Simulation summary

Al at the Σ5 (310)[001] symmetric tilt boundary in body-centred cubic W, 1.26 solute atoms/nm²
functional: PBEsol
remark: the same calculation in r2SCAN missed its lab check
most negative segregation energy among the sites, from the most stable site in bulk W (negative = attractive): -0.36 eV

transition state in the aqueous cleavage of the Ti-N bond of Ti(NH2)3-NHTi(NH2)3 (a cluster model of a nitrogen-rich nitride of Ti) by water, 3 further explicit waters, in pure water, hydrolysis; at this point: Ti-N breaks
functional: B3LYP-D4/C-PCM
magnitude of the imaginary wavenumber: 52 cm^-1

Mo(110) (clean surface), C atom (bonded to H and 2 C, and to 2 Mo of the surface; C-C 1.52 Å, C-surface Mo 2.36 to 2.41 Å) of intact adsorbed CoCp2, coverage = 0.89/nm2
functional: r2SCAN+rVV10
remark: partly dissociated, with a bond stretched by over 18%
length of the C–H bond: 1.12 Å
vertical offset Δz from the highest non-H atom of the pre-adsorption surface: 1.8 Å

non-crystalline Ga-Zn oxide of metal composition Ga:Zn = 2:1, O atom (neighbours Ga at 1.87 Å (which has 4 O), Ga at 1.90 Å (4 O), Ga at 1.91 Å (4 O); 2.51 Å from the defect) at an O vacancy (charge 0; the missing O was bonded to 2 Ga and 1 Zn; nearest metals Ga at 1.6 Å, Zn at 1.8 Å, Ga at 2.3 Å, Ga at 2.5 Å and Zn at 3.4 Å)
functional: HSE06 on r2SCAN geometries
remark: such values missed their lab check; a learned potential made the glass
nuclear quadrupole coupling constant C_Q of ¹⁷O: 5.60 MHz
electric-field-gradient (EFG) asymmetry η: 0.21

unmodified iridium (111), ordered monolayer of the carboxylic acid C9H18O2 (R-COOH → RCOO* + ½ H2, R = octyl), Γ = 5.24 molecules nm⁻², 1/cell
functional: rev-vdW-DF2
no. of gauche bonds in tails: 0 per cell
average number of bonds formed with the substrate: 2 per molecule
average O(molecule)–Ir(surface) bond distance: 2.11 Å

sinoite (Si<sub>2</sub>N<sub>2</sub>O), substitutional manganese on the silicon site (Mn<sub>Si</sub>), charge 0, spin 3/2, about C1 symmetry, nucleus: Mn with 1 O at 1.77 Å and 3 N at 1.81 to 1.84 Å, part of the defect and with the most spin
functional: PBEsol on HSE06 geometries
site spin magnetisation (Voronoi-cell integration): 2.557 electrons

a-Ta<sub>2</sub>O<sub>5</sub> (4.7 OH/nm²), etch step *Ta + *OH + HBr(g) → *Ta-Br + H2O(g) (HBr turning OH into H2O), site Ta initially bonded to O at 1.86, 1.90, 1.93, 1.97, 2.16 and 2.17 Å, 1.27 nm² cell
functional: RPBE//r2SCAN+rVV10
remark: not checked against measurements; a barrierless path may exist; a higher saddle may lie on the way; one patch of a glass that a learned potential made; the saddle covers only a later part of the step; the surface is metastable, as it has a lower form
forward barrier from the starting geometry of the path: 0.27 eV
ΔE<sub>TS</sub> vs. isolated reactants: -0.08 eV

non-crystalline In-Ga oxide of metal composition In:Ga = 1:2, O atom (bonded to 3 In and 1 Ga at 1.95 to 2.24 Å), melt-quench model no. 3, without defects
functional: r2SCAN
remark: such values missed their lab check; a learned potential made the glass; the sign means little, as η is near 1
nuclear quadrupole coupling constant C_Q of ¹⁷O: 1.21 MHz
electric-field-gradient (EFG) asymmetry η: 0.97

Zn<sub>2</sub>SnO<sub>4</sub> (P<sub>4122</sub>) doped to 3.1×10²¹ cm⁻³ with Mo on the Zn sublattice (12.5% of sites), charge-neutral periodic doping, site bonded to 6 oxygen atoms, cell fixed to the undoped r2SCAN lattice, no spin-orbit interaction
functional: HSE06 on r2SCAN geometries
remark: this method missed its lab check
absorption-edge blueshift of the pristine host in the rigid-band approximation (RBA) at equivalent electron doping: 1.940 eV
optical effective mass for the same electron doping modeled by a rigid Fermi-level shift in the undoped host: 0.567 m0
bare plasma energy for the same number of electrons in the rigid bands of the undoped host: 2.74 eV

the gas-phase protolysis Hf(N(CH3)2)3Cp + HCOOH → Hf(N(CH3)2)2(HCOO)Cp + HN(CH3)2
functional: collision theory for hard spheres 5 Å across
remark: not checked against measurements; no saddle was found, and the real rate may be far lower
log10 k<sub>∞</sub> at 100 °C (upper limit, k<sub>∞</sub> in cm³ molecule⁻¹ s⁻¹): -9.5
log10 k<sub>∞</sub> at 200 °C (upper limit, k<sub>∞</sub> in cm³ molecule⁻¹ s⁻¹): -9.4
log10 k<sub>∞</sub> at 300 °C (upper limit, k<sub>∞</sub> in cm³ molecule⁻¹ s⁻¹): -9.4
log10 k<sub>∞</sub> at 400 °C (upper limit, k<sub>∞</sub> in cm³ molecule⁻¹ s⁻¹): -9.3

m-ZrO<sub>2</sub> (-111) slab in vacuum (P21/c, 6 cation layers), Zr-site Ca doping in the outermost metal layer, 1 Ca and 1 vacant O site per 44 Å² of film, uncapped
functional: r2SCAN+rVV10
remark: not checked against measurements
mean Ca ECoN: 4.9
average Ca bond length: 2.307 Å
average q<sub>Bader</sub>(Ca): 1.61 e
shortest Ca–vacancy distance d(Ca–V_O): 2.09 Å
average change in host bond vectors far from the dopant sites: 0.01 Å

pristine TiN(100), C atom (in C6H5CoO; bonded to O and Co, and to Ti of the surface) of the adsorbed product of the step CoCp(CO)2 → Co(C5H5)(CO)* + CO*, coverage = 0.86/nm2
functional: RPBE ΔSCF on r2SCAN+rVV10 geometries
remark: not checked against measurements; the product may have lower forms
C 1s binding energy shift vs. C bound to O and Co in gaseous CpCo(CO)2 (adsorbate-free surface's work function added): -4.59 eV

bare InAs(110), band of the antisymmetric Mo-O stretch of O bonded to In and Mo (one mode per cell) at the reacting site after the step MoO2Cl2 → MoO2Cl* + Cl*, 1.6 nm² cell
functional: PBEsol
remark: not checked against measurements; the product may have lower forms
IR intensity per cell with the field normal to the surface: 0.0 km/mol

the reaction Ni(dmap)2(g) + Si2H6(g) → NiSi2(s) + Hdmap(g) + CH3N(CH3)CH2C(CH3)O(g) + 3 H2(g), Hdmap: 1-dimethylamino-2-propanol, dmap: 1-dimethylamino-2-propoxide
functional: optB88-vdW//rev-vdW-DF2
remark: this method missed its lab check, putting depositions too far uphill
electronic energy change of the reaction, ΔE: -0.98 eV
free energy change of the reaction at 200 °C, 1 bar of each gas: -3.24 eV
free energy change of the reaction at 300 °C, 1 bar of each gas: -3.66 eV
free energy change of the reaction at 400 °C, 1 bar of each gas: -4.09 eV

non-crystalline Ga-Zn oxide of metal composition Ga:Zn = 1:1, Ga atom (with a share of the trapped electrons; neighbours O at 1.90, 1.91 and 2.09 Å; nearest metal Zn at 2.52 Å; 1.62 Å from the defect) at an O vacancy (charge 0; the missing O was bonded to 2 Ga and 1 Zn; nearest metals Zn at 1.5 Å, Ga at 1.6 Å, Ga at 2.5 Å, Zn at 3.0 Å and Ga at 3.3 Å)
functional: HSE06 ΔSCF on r2SCAN geometries
remark: not checked against measurements; a learned potential made the glass
Ga 2p core-level binding energy shift relative to the Ga average in the defect-free film: -0.34 eV

orthorhombic Hf0.5Zr0.5O2(100) on amorphous Al2O3, Al atom (bonded to 5 O at 1.79 to 1.90 Å; 2.3 Å from the defect's centre; 0.8 Å into the amorphous Al2O3 from the interface) at an O vacancy (charge -1; spin moment 1 μB; at the interface) in a stack
functional: HSE06 ΔSCF
remark: atoms' shifts narrowly missed their lab check; one small model of the interface; the alloy is an ordered stand-in; the mean of any spin-split line; the frozen core made Al's shifts 12% off in test molecules
ΔBE(Al 2p) vs. the interior mean of defect-free amorphous Al<sub>2</sub>O<sub>3</sub>: -0.87 eV